formula	method	remark	electron barrier [eV]
film of V2AlC(0001) (P63/mmc) on PbS(100) (Fm-3m)	r2SCAN+rVV10 with HSE06 band edges	this method failed a lab check: a barrier's change between two metals on one substrate	0.15